First-principles data

## Zn5Se3Te2 (space group R3m)
hybrid DFT (HSE06) results
a: 4.162 angstrom
cell parameter along the c axis: 50.90 angstrom
mass per unit volume: 5.343 g cm⁻³
average nearest-neighbor distance: 2.514 angstrom
minimum atomic pair distance r$_{min}$: 2.462 angstrom

## hexagonal Ti$_3$AlC$_2$ (space group P6$_3$/mmc, #194), iron substituting for aluminum, 1 in 8
DFT (r2SCAN) results
a: 3.065 angstrom
cell parameter along the c axis: 18.62 angstrom
average distance from the dopant site to its 12 nearest neighbors: 2.972 angstrom
change in average atomic volume: -0.346 %